Relaxed structures from a DFT study of Mn substituting for Si at the coincidence interface of C54 TiSi2(001) with Ti-terminated TiN(111)

They can include metastable forms and reference structures, such as a clean host or a free molecule. Learned potentials proposed many of the starting structures, and made any amorphous part.

A periodic cell (MnN57Si83Ti118, net moment 0.2 μB), relaxed in r2SCAN with the first 59 atoms held:
259
Lattice="11.873 4.1324 0 2.3153 12.3972 0 -0.4881 -0.3071 22.7451" pbc="T T T"
N 1.489 0.721 18.71
N 5.993 2.881 18.668
N 3.136 3.07 18.7
N 7.623 5.269 18.695
N 4.684 5.479 18.718
N 9.222 7.666 18.739
N 3.45 8.088 18.72
N 10.833 10.036 18.676
N 7.937 10.29 18.726
N 2.166 10.709 18.737
N 12.441 12.46 18.709
N 9.554 12.662 18.678
N 6.671 12.865 18.701
N 11.152 15.067 18.676
N 10.489 5.062 18.759
N 1.853 5.725 18.753
N 12.097 7.457 18.769
N 6.315 7.886 18.763
N 5.061 10.464 18.775
Ti 6.109 4.567 19.762
Ti 10.93 11.698 19.77
Ti 0.026 -0.016 19.913
Ti 4.564 2.109 19.883
Ti 1.655 2.391 19.912
Ti 8.968 4.285 19.94
Ti 7.717 6.919 19.888
Ti 4.81 7.104 19.927
Ti 12.232 9.164 19.925
Ti 9.324 9.356 19.869
Ti 3.497 9.743 19.923
Ti 8.077 11.992 19.931
Ti 5.141 12.143 19.874
Ti 12.467 14.15 19.894
Ti 9.672 14.332 19.906
Ti 3.227 4.673 19.955
Ti 10.572 6.721 20.025
Ti 1.941 7.447 19.95
Ti 6.492 9.552 20.028
Si 1.203 1.204 22.134
Si 3.486 2.709 22.093
Si 8.522 5.519 22.101
Si 6.182 6.657 22.086
Si 1.659 9.376 22.079
Si 10.833 9.557 22.088
Si 8.543 10.79 22.101
Si 3.856 11.013 22.117
Si 8.488 13.602 22.071
Si 10.798 15.091 22.109
Si 3.765 5.577 22.229
Si 1.316 6.602 22.236
Ti 6.071 3.892 22.257
Ti 1.279 3.96 22.319
Ti 10.782 3.991 22.339
Ti 3.899 8.213 22.34
Ti 8.494 8.15 22.325
Ti 6.212 12.269 22.303
Ti 10.915 12.4 22.256
Si 10.831 6.714 22.496
Si 6.184 9.599 22.482
Ti 5.4 2.251 1.527
Ti 12.536 14.652 1.536
Si 3.059 3.67 1.631
Si 7.837 3.653 1.595
Si 5.345 4.999 1.605
Ti 7.78 6.381 1.613
Si 3.012 9.102 1.636
Ti 10.161 10.515 1.599
Si 3.043 11.889 1.627
Si 12.589 11.914 1.607
Si 5.329 13.265 1.586
Si 10.092 13.258 1.578
Ti 0.69 2.225 1.713
Si 10.107 5.024 1.678
Ti 3.029 6.385 1.686
Si 5.46 7.767 1.718
Si 10.155 7.772 1.721
Si 7.785 9.111 1.713
Si 12.478 9.122 1.673
Ti 5.371 10.532 1.698
Si 7.825 11.865 1.653
Ti 3.005 2.25 3.748
Si 5.425 3.63 3.74
Si 10.153 11.931 3.737
Si 7.67 13.272 3.728
Si 12.434 13.274 3.742
Ti 10.084 14.651 3.74
Si 0.589 0.828 3.8
Si 0.658 3.65 3.787
Si 10.186 3.63 3.762
Si 2.967 4.991 3.791
Si 7.7 4.973 3.768
Ti 5.366 6.36 3.807
Ti 10.118 6.374 3.821
Si 3.019 7.779 3.813
Si 7.77 7.751 3.811
Si 5.327 9.121 3.813
Si 10.084 9.152 3.785
Ti 2.978 10.515 3.785
Ti 7.739 10.522 3.801
Ti 12.489 10.541 3.772
Si 5.391 11.941 3.784
Si 4.249 1.6 5.874
Si 1.781 2.903 5.883
Si 6.535 2.933 5.905
Ti 4.187 4.319 5.913
Ti 8.946 4.327 5.909
Si 1.821 5.723 5.892
Si 6.605 5.692 5.939
Si 11.358 5.706 5.925
Si 8.876 7.042 5.948
Si 4.132 7.082 5.936
Ti 6.536 8.437 5.928
Ti 1.78 8.487 5.93
Ti 11.295 8.452 5.882
Si 8.942 9.825 5.911
Si 6.491 11.192 5.894
Si 11.249 11.23 5.882
Ti 4.146 12.585 5.907
Ti 8.903 12.594 5.862
Si 11.31 13.994 5.892
Si 13.615 15.326 5.946
Si 4.175 9.873 5.956
Ti 1.815 4.292 7.974
Si 1.718 7.067 8.027
Si 11.22 7.097 8.021
Si 6.531 9.866 8.018
Si 11.248 9.85 7.956
Si 8.871 11.203 7.983
Ti 6.462 12.606 7.99
Si 8.898 13.943 8.009
Si 11.155 15.334 8.005
Si 1.826 1.568 8.066
Si 4.116 2.916 8.063
Ti 6.497 4.316 8.133
Ti 11.305 4.336 8.077
Si 4.18 5.728 8.062
Si 8.965 5.693 8.098
Si 6.451 7.041 8.077
Ti 4.137 8.475 8.092
Ti 8.874 8.45 8.093
Si 1.73 9.881 8.121
Si 4.088 11.253 8.059
Ti 11.255 12.587 8.088
Si 12.357 9.041 9.911
Si 7.675 11.908 9.972
Ti 0.501 2.23 10.109
Ti 5.444 2.231 10.112
Ti 2.779 6.191 10.102
Ti 10.097 10.479 10.103
Mn 2.77 10.994 10.137
Ti 7.708 6.3 10.179
Si 5.612 7.96 10.212
Ti 5.363 10.592 10.159
Ti 12.127 14.627 10.153
Si 2.849 3.495 10.318
Si 10.058 7.853 10.325
Si 12.447 11.889 10.339
Si 5.336 13.335 10.327
Si 7.634 3.696 10.363
Si 10.237 4.889 10.371
Si 5.094 5.091 10.352
Si 7.814 9.174 10.363
Si 9.911 13.03 10.352
Si 3.213 8.625 10.493
Ti 12.203 9.114 12.386
Ti 8.142 11.941 12.42
Ti -0.028 -0.002 12.493
Ti 1.671 2.365 12.539
Ti 8.981 4.321 12.523
Ti 3.302 4.766 12.51
Ti 10.602 6.647 12.478
Ti 4.839 7.089 12.467
Ti 2 7.393 12.539
Ti 6.45 9.499 12.536
Ti 10.962 11.752 12.532
Ti 9.724 14.381 12.487
Ti 4.472 2.146 12.561
Ti 6.179 4.518 12.57
Ti 7.739 6.959 12.639
Ti 9.348 9.298 12.572
Ti 3.608 9.808 12.627
Ti 5.196 12.129 12.571
Ti 12.626 14.102 12.61
N 3.001 1.411 13.739
N 0.134 1.646 13.717
N 4.631 3.812 13.719
N 1.738 4.049 13.662
N 9.119 5.992 13.741
N 6.232 6.208 13.729
N 3.352 6.425 13.727
N 10.745 8.361 13.688
N 4.97 8.79 13.727
N 2.116 9.034 13.749
N 12.349 10.769 13.678
N 9.466 10.99 13.699
N 6.604 11.203 13.69
N 3.686 11.465 13.739
N 11.087 13.399 13.722
N 8.202 13.6 13.687
N 12.71 15.789 13.726
N 7.52 3.592 13.757
N 7.841 8.614 13.769
Ti 1.501 0.697 14.949
Ti 6 2.873 14.929
Ti 3.114 3.089 14.945
Ti 10.493 5.052 14.946
Ti 4.74 5.48 14.937
Ti 1.845 5.689 14.908
Ti 12.108 7.45 14.913
Ti 10.856 10.05 14.908
Ti 7.956 10.277 14.937
Ti 12.473 12.442 14.946
Ti 9.578 12.668 14.909
Ti 6.695 12.866 14.926
Ti 11.197 15.055 14.95
Ti 7.617 5.267 14.961
Ti 9.238 7.669 14.965
Ti 6.338 7.88 14.97
Ti 3.472 8.093 14.966
Ti 5.088 10.488 14.959
Ti 2.216 10.708 14.971
N -0.002 -0.012 16.238
N 4.492 2.144 16.202
N 1.609 2.378 16.221
N 9.004 4.336 16.224
N 6.105 4.545 16.209
N 3.22 4.765 16.21
N 10.619 6.718 16.225
N 7.735 6.939 16.236
N 4.84 7.151 16.234
N 1.963 7.366 16.216
N 12.224 9.108 16.205
N 9.344 9.323 16.218
N 6.459 9.54 16.239
N 3.583 9.76 16.243
N 10.951 11.714 16.196
N 8.07 11.937 16.205
N 5.195 12.153 16.225
N 12.576 14.117 16.223
N 9.688 14.324 16.2
Ti 2.987 1.426 17.49
Ti 0.118 1.659 17.523
Ti 7.497 3.606 17.464
Ti 4.595 3.824 17.472
Ti 1.725 4.045 17.511
Ti 9.114 5.997 17.518
Ti 6.212 6.222 17.487
Ti 3.337 6.423 17.506
Ti 10.73 8.38 17.504
Ti 7.825 8.6 17.525
Ti 4.955 8.828 17.539
Ti 2.061 9.043 17.504
Ti 12.34 10.773 17.474
Ti 9.443 10.98 17.463
Ti 6.568 11.203 17.514
Ti 3.688 11.435 17.503
Ti 11.066 13.392 17.468
Ti 8.19 13.603 17.473
Ti 12.688 15.789 17.514

A periodic cell (MnN57Si83Ti118, net moment 3.1 μB), relaxed in r2SCAN with the first 59 atoms held:
259
Lattice="11.873 4.1324 0 2.3153 12.3972 0 -0.4881 -0.3071 22.7451" pbc="T T T"
N 1.489 0.721 18.71
N 5.993 2.881 18.668
N 3.136 3.07 18.7
N 7.623 5.269 18.695
N 4.684 5.479 18.718
N 9.222 7.666 18.739
N 3.45 8.088 18.72
N 10.833 10.036 18.676
N 7.937 10.29 18.726
N 2.166 10.709 18.737
N 12.441 12.46 18.709
N 9.554 12.662 18.678
N 6.671 12.865 18.701
N 11.152 15.067 18.676
N 10.489 5.062 18.759
N 1.853 5.725 18.753
N 12.097 7.457 18.769
N 6.315 7.886 18.763
N 5.061 10.464 18.775
Ti 6.109 4.567 19.762
Ti 10.93 11.698 19.77
Ti 0.026 -0.016 19.913
Ti 4.564 2.109 19.883
Ti 1.655 2.391 19.912
Ti 8.968 4.285 19.94
Ti 7.717 6.919 19.888
Ti 4.81 7.104 19.927
Ti 12.232 9.164 19.925
Ti 9.324 9.356 19.869
Ti 3.497 9.743 19.923
Ti 8.077 11.992 19.931
Ti 5.141 12.143 19.874
Ti 12.467 14.15 19.894
Ti 9.672 14.332 19.906
Ti 3.227 4.673 19.955
Ti 10.572 6.721 20.025
Ti 1.941 7.447 19.95
Ti 6.492 9.552 20.028
Si 1.203 1.204 22.134
Si 3.486 2.709 22.093
Si 8.522 5.519 22.101
Si 6.182 6.657 22.086
Si 1.659 9.376 22.079
Si 10.833 9.557 22.088
Si 8.543 10.79 22.101
Si 3.856 11.013 22.117
Si 8.488 13.602 22.071
Si 10.798 15.091 22.109
Si 3.765 5.577 22.229
Si 1.316 6.602 22.236
Ti 6.071 3.892 22.257
Ti 1.279 3.96 22.319
Ti 10.782 3.991 22.339
Ti 3.899 8.213 22.34
Ti 8.494 8.15 22.325
Ti 6.212 12.269 22.303
Ti 10.915 12.4 22.256
Si 10.831 6.714 22.496
Si 6.184 9.599 22.482
Ti 5.427 2.252 1.529
Ti 12.564 14.659 1.533
Si 3.086 3.667 1.624
Si 7.868 3.656 1.593
Si 5.372 4.996 1.609
Ti 7.81 6.38 1.618
Si 3.041 9.108 1.638
Ti 10.189 10.521 1.598
Si 3.073 11.894 1.624
Si 7.853 11.868 1.647
Si 12.618 11.921 1.588
Si 5.355 13.264 1.596
Si 10.119 13.263 1.586
Ti 0.716 2.224 1.716
Si 10.134 5.027 1.696
Ti 3.055 6.383 1.677
Si 5.49 7.763 1.702
Si 10.177 7.772 1.724
Si 7.81 9.115 1.714
Si 12.505 9.117 1.676
Ti 5.399 10.535 1.701
Ti 3.085 2.249 3.748
Si 5.504 3.628 3.745
Ti 12.574 10.547 3.742
Si 10.247 11.932 3.745
Si 7.751 13.271 3.728
Si 12.502 13.282 3.727
Ti 10.161 14.654 3.748
Si 0.667 0.826 3.823
Si 10.261 3.633 3.779
Si 0.748 3.651 3.791
Si 3.054 4.989 3.784
Si 7.79 4.97 3.789
Ti 5.458 6.352 3.797
Ti 10.213 6.376 3.842
Si 3.109 7.77 3.785
Si 7.865 7.751 3.814
Si 5.424 9.115 3.805
Si 10.179 9.155 3.784
Ti 3.054 10.517 3.787
Ti 7.834 10.521 3.8
Si 5.469 11.934 3.79
Si 4.338 1.6 5.863
Si 1.859 2.864 5.899
Si 6.626 2.937 5.925
Ti 4.265 4.314 5.916
Ti 9.039 4.319 5.947
Si 1.842 5.677 5.873
Si 4.238 7.061 5.901
Ti 6.638 8.421 5.924
Ti 11.386 8.422 5.887
Ti 1.884 8.5 5.87
Si 4.295 9.844 5.906
Si 9.055 9.81 5.918
Si 6.602 11.179 5.89
Si 11.364 11.197 5.892
Ti 4.251 12.567 5.93
Ti 8.996 12.591 5.86
Si 11.413 13.993 5.89
Si 6.698 5.681 5.954
Si 11.463 5.7 5.983
Si 8.969 7.036 5.964
Si 13.701 15.344 5.963
Si 1.92 7.066 7.867
Ti 1.975 4.239 7.995
Ti 4.278 8.445 8.016
Si 6.711 9.85 8.001
Si 9.205 11.14 7.963
Ti 6.633 12.595 7.957
Si 9.066 13.923 8.006
Si 1.991 1.527 8.087
Si 4.256 2.912 8.061
Si 4.264 5.737 8.073
Si 9.07 5.705 8.115
Si 6.557 7.035 8.086
Si 11.365 7.184 8.111
Ti 9.014 8.435 8.102
Si 1.981 9.829 8.099
Mn 11.623 9.933 8.066
Si 4.252 11.155 8.057
Ti 11.426 12.644 8.077
Si 11.314 15.323 8.101
Ti 6.603 4.308 8.168
Ti 11.454 4.316 8.178
Si 7.919 11.866 9.884
Ti 2.653 6.185 10.049
Si 12.456 8.707 10.036
Ti 5.594 2.248 10.097
Ti 5.565 10.561 10.112
Ti 0.629 2.018 10.158
Ti 7.755 6.264 10.19
Si 5.608 7.964 10.22
Si 3.066 8.816 10.248
Ti 10.273 10.471 10.195
Ti 12.618 14.762 10.183
Si 2.947 3.402 10.34
Si 7.866 3.581 10.334
Si 10.078 7.819 10.344
Si 3.315 11.702 10.344
Si 5.696 13.238 10.297
Si 10.144 5.041 10.378
Si 5.054 5.192 10.365
Si 7.883 9.168 10.364
Si 12.423 12.117 10.434
Si 10.11 13.106 10.358
Ti 8.077 11.94 12.391
Ti 4.431 2.156 12.511
Ti 8.98 4.326 12.546
Ti 6.179 4.516 12.525
Ti 3.274 4.794 12.496
Ti 10.58 6.664 12.519
Ti 4.83 7.097 12.467
Ti 1.97 7.428 12.509
Ti 12.18 9.129 12.475
Ti 6.429 9.502 12.527
Ti 3.55 9.854 12.487
Ti 5.118 12.138 12.516
Ti 9.678 14.377 12.502
Ti -0.091 0.02 12.551
Ti 1.629 2.398 12.585
Ti 7.725 6.963 12.641
Ti 9.339 9.305 12.586
Ti 10.937 11.743 12.584
Ti 12.542 14.094 12.649
N 2.974 1.414 13.718
N 0.109 1.661 13.75
N 4.611 3.826 13.691
N 1.723 4.072 13.674
N 6.212 6.209 13.715
N 3.331 6.448 13.71
N 10.722 8.367 13.722
N 4.93 8.809 13.681
N 2.091 9.053 13.726
N 12.344 10.787 13.7
N 9.425 10.999 13.709
N 6.559 11.209 13.668
N 3.646 11.462 13.738
N 8.162 13.603 13.674
N 7.496 3.6 13.758
N 9.1 6 13.761
N 7.823 8.62 13.768
N 11.035 13.401 13.751
N 12.665 15.783 13.77
Ti 5.97 2.879 14.912
Ti 3.096 3.102 14.94
Ti 4.726 5.491 14.924
Ti 1.838 5.701 14.918
Ti 12.094 7.458 14.945
Ti 3.451 8.109 14.936
Ti 10.836 10.056 14.928
Ti 7.929 10.283 14.936
Ti 5.057 10.486 14.923
Ti 9.544 12.666 14.92
Ti 6.665 12.873 14.903
Ti 1.485 0.707 14.95
Ti 10.475 5.06 14.969
Ti 7.591 5.276 14.959
Ti 9.219 7.681 14.977
Ti 6.318 7.887 14.961
Ti 2.191 10.71 14.964
Ti 12.449 12.44 14.959
Ti 11.165 15.059 14.969
N -0.013 -0.011 16.241
N 4.479 2.145 16.193
N 1.604 2.38 16.227
N 8.986 4.34 16.231
N 6.09 4.547 16.203
N 3.213 4.77 16.209
N 10.606 6.724 16.238
N 7.716 6.945 16.235
N 4.825 7.158 16.221
N 1.958 7.376 16.216
N 12.217 9.118 16.217
N 9.325 9.331 16.224
N 6.438 9.545 16.228
N 3.572 9.764 16.229
N 10.935 11.721 16.205
N 8.046 11.94 16.203
N 5.181 12.151 16.213
N 12.563 14.12 16.23
N 9.664 14.328 16.204
Ti 2.983 1.428 17.488
Ti 0.114 1.66 17.53
Ti 7.487 3.608 17.467
Ti 4.589 3.826 17.467
Ti 1.724 4.047 17.515
Ti 9.105 5.999 17.521
Ti 6.203 6.225 17.485
Ti 3.335 6.427 17.502
Ti 10.724 8.382 17.511
Ti 7.815 8.602 17.525
Ti 4.95 8.83 17.531
Ti 2.058 9.044 17.501
Ti 12.336 10.777 17.477
Ti 9.435 10.983 17.466
Ti 6.559 11.205 17.508
Ti 3.683 11.435 17.497
Ti 11.058 13.394 17.474
Ti 8.181 13.603 17.47
Ti 12.682 15.789 17.521

A slab (MnN57Si83Ti118, net moment 7.2 μB), relaxed in r2SCAN with the first 59 atoms held:
259
Lattice="11.873 4.1324 0 2.3153 12.3972 0 0 0 33.44" pbc="T T F"
N 5.993 2.881 12.629
N 10.833 10.036 12.637
N 9.554 12.662 12.638
N 11.152 15.067 12.637
N 1.489 0.721 12.671
N 3.136 3.07 12.661
N 10.489 5.062 12.72
N 7.623 5.269 12.656
N 4.684 5.479 12.679
N 1.853 5.725 12.714
N 12.097 7.457 12.729
N 9.222 7.666 12.7
N 6.315 7.886 12.724
N 3.45 8.088 12.681
N 7.937 10.29 12.687
N 5.061 10.464 12.736
N 2.166 10.709 12.698
N 12.441 12.46 12.67
N 6.671 12.865 12.661
Ti 6.109 4.567 13.722
Ti 10.93 11.698 13.731
Ti 4.564 2.109 13.843
Ti 7.717 6.919 13.849
Ti 9.324 9.356 13.83
Ti 5.141 12.143 13.834
Ti 1.655 2.391 13.873
Ti 8.968 4.285 13.901
Ti 3.227 4.673 13.916
Ti 4.81 7.104 13.888
Ti 1.941 7.447 13.91
Ti 12.232 9.164 13.885
Ti 3.497 9.743 13.884
Ti 8.077 11.992 13.892
Ti 2.341 12.381 13.874
Ti 12.467 14.15 13.855
Ti 9.672 14.332 13.866
Ti 10.572 6.721 13.986
Ti 6.492 9.552 13.988
Si 6.182 6.657 16.047
Si 10.833 9.557 16.049
Si 13.532 13.508 16.039
Si 8.488 13.602 16.032
Si 1.203 1.204 16.094
Si 3.486 2.709 16.054
Si 8.522 5.519 16.061
Si 8.543 10.79 16.062
Si 3.856 11.013 16.078
Si 10.798 15.091 16.07
Ti 6.071 3.892 16.218
Si 3.765 5.577 16.19
Si 1.316 6.602 16.196
Ti 10.915 12.4 16.217
Ti 1.279 3.96 16.28
Ti 10.782 3.991 16.3
Ti 3.899 8.213 16.301
Ti 8.494 8.15 16.286
Ti 6.212 12.269 16.264
Si 6.184 9.599 16.443
Si 10.831 6.714 16.457
Ti 4.488 2.155 6.504
Ti 1.608 2.373 6.511
Ti 8.991 4.333 6.507
Ti 6.106 4.551 6.503
Ti 3.222 4.767 6.507
Ti 10.603 6.722 6.513
Ti 7.722 6.941 6.51
Ti 4.84 7.161 6.512
Ti 1.958 7.377 6.51
Ti 12.215 9.114 6.511
Ti 9.335 9.328 6.511
Ti 6.455 9.549 6.514
Ti 3.575 9.77 6.515
Ti 10.95 11.723 6.502
Ti 8.069 11.939 6.505
Ti 5.189 12.158 6.512
Ti 2.312 12.38 6.511
Ti 12.569 14.12 6.505
Ti 9.687 14.336 6.499
N 2.988 1.429 7.669
N 7.487 3.607 7.662
N 4.602 3.824 7.662
N 1.723 4.041 7.671
N 11.983 5.781 7.675
N 9.105 5.998 7.674
N 6.219 6.217 7.67
N 3.337 6.436 7.67
N 10.717 8.386 7.674
N 7.835 8.604 7.674
N 4.955 8.823 7.676
N 2.077 9.044 7.672
N 12.332 10.782 7.669
N 9.449 10.995 7.667
N 6.569 11.213 7.671
N 3.691 11.435 7.677
N 11.066 13.393 7.661
N 8.183 13.608 7.662
N 12.685 15.787 7.67
Ti 1.488 0.704 8.904
Ti 5.985 2.88 8.884
Ti 3.102 3.097 8.897
Ti 10.485 5.057 8.91
Ti 7.602 5.276 8.893
Ti 4.717 5.49 8.892
Ti 1.841 5.707 8.904
Ti 12.099 7.447 8.909
Ti 9.216 7.665 8.908
Ti 6.334 7.882 8.91
Ti 3.455 8.1 8.91
Ti 10.832 10.054 8.895
Ti 7.947 10.27 8.903
Ti 5.069 10.488 8.909
Ti 2.19 10.711 8.903
Ti 12.447 12.45 8.89
Ti 9.565 12.664 8.885
Ti 6.682 12.879 8.895
Ti 11.184 15.062 8.893
N 4.486 2.15 10.164
N 1.604 2.374 10.187
N 8.989 4.336 10.173
N 6.1 4.553 10.16
N 3.214 4.766 10.177
N 10.604 6.72 10.19
N 7.723 6.94 10.186
N 4.831 7.161 10.185
N 1.955 7.378 10.178
N 12.216 9.111 10.184
N 9.33 9.321 10.183
N 6.448 9.542 10.194
N 3.571 9.765 10.191
N 10.947 11.72 10.165
N 8.058 11.936 10.171
N 5.184 12.152 10.183
N 12.565 14.125 10.172
N 9.678 14.332 10.156
N 14.18 16.515 10.19
Ti 7.493 3.609 11.426
Ti 4.593 3.826 11.432
Ti 6.208 6.224 11.443
Ti 12.336 10.777 11.444
Ti 9.438 10.984 11.431
Ti 11.062 13.397 11.428
Ti 8.186 13.605 11.437
Ti 2.983 1.427 11.451
Ti 1.724 4.044 11.482
Ti 11.985 5.787 11.489
Ti 9.107 5.997 11.475
Ti 3.337 6.426 11.472
Ti 10.722 8.378 11.472
Ti 7.82 8.6 11.484
Ti 4.952 8.829 11.498
Ti 2.057 9.044 11.457
Ti 6.563 11.204 11.478
Ti 3.681 11.436 11.461
Ti 12.684 15.79 11.473
Ti 4.931 1.94 18.24
Ti 12.07 14.344 18.24
Si 7.367 3.341 18.297
Si 2.591 3.352 18.338
Si 4.872 4.68 18.313
Ti 7.311 6.072 18.322
Si 2.54 8.795 18.336
Ti 9.693 10.21 18.315
Si 2.578 11.589 18.321
Si 12.118 11.605 18.309
Si 4.856 12.963 18.305
Si 9.622 12.951 18.293
Si 9.638 4.721 18.386
Ti 2.558 6.072 18.388
Ti 12.09 6.054 18.422
Si 4.993 7.455 18.401
Si 9.685 7.471 18.43
Si 7.314 8.812 18.422
Si 12.01 8.813 18.391
Ti 4.902 10.23 18.405
Si 7.356 11.56 18.364
Si 11.999 12.968 20.443
Si 0.165 0.52 20.51
Ti 2.579 1.941 20.482
Si 5.002 3.315 20.452
Si 2.534 4.679 20.499
Si 7.274 4.661 20.48
Ti 4.941 6.049 20.495
Ti 9.691 6.067 20.53
Si 7.34 7.444 20.508
Si 2.586 7.472 20.489
Si 12.093 7.473 20.506
Si 4.906 8.809 20.496
Si 9.654 8.841 20.51
Ti 2.543 10.208 20.475
Ti 7.308 10.216 20.52
Ti 12.063 10.227 20.485
Si 4.959 11.63 20.498
Si 9.721 11.626 20.459
Si 7.244 12.959 20.453
Ti 9.65 14.344 20.455
Si 12.063 15.72 20.461
Si 1.362 2.624 22.611
Si 6.117 2.603 22.639
Ti 3.768 3.998 22.607
Ti 8.521 4.004 22.616
Si 1.404 5.398 22.618
Si 6.172 5.389 22.633
Si 10.932 5.378 22.629
Si 3.714 6.752 22.587
Si 8.463 6.758 22.632
Ti 6.113 8.139 22.615
Ti 10.875 8.135 22.617
Si 3.759 9.532 22.584
Si 8.52 9.524 22.641
Si 6.071 10.905 22.623
Si 10.822 10.885 22.588
Ti 3.727 12.277 22.621
Ti 8.482 12.279 22.604
Ti 13.225 12.279 22.604
Si 6.141 13.659 22.608
Si 10.878 13.672 22.583
Si 13.184 15.018 22.617
Si 1.421 1.268 24.735
Si 3.774 2.621 24.737
Si 3.736 5.421 24.722
Si 8.525 5.413 24.739
Si 10.858 6.742 24.741
Ti 3.73 8.14 24.706
Si 6.126 9.542 24.729
Si 10.885 9.543 24.722
Si 3.732 10.863 24.721
Ti 10.872 12.27 24.714
Si 13.288 13.652 24.744
Ti 1.384 4.007 24.775
Ti 6.147 4.026 24.83
Ti 10.901 4.01 24.804
Si 1.293 6.778 24.773
Si 6.06 6.777 24.754
Ti 8.488 8.131 24.799
Si 8.474 10.9 24.769
Ti 6.112 12.274 24.8
Si 8.555 13.613 24.802
Si 10.842 14.991 24.768
Si 4.768 4.831 26.849
Ti 7.256 6.088 26.837
Si 7.165 8.909 26.843
Si 11.956 8.884 26.824
Si 2.724 11.544 26.83
Ti 4.988 1.976 26.857
Si 7.479 3.105 26.927
Si 2.71 3.284 26.864
Si 9.475 4.738 26.879
Ti 2.494 6.085 26.873
Ti 12.085 6.068 26.858
Si 9.821 7.348 26.867
Si 4.904 7.524 26.893
Si 2.568 8.766 26.872
Ti 9.664 10.097 26.881
Ti 4.954 10.246 26.869
Si 7.567 11.683 26.91
Si 11.993 11.664 26.94
Si 4.794 13.031 26.851
Ti 12.191 14.423 26.883
Mn 9.764 12.958 27.105
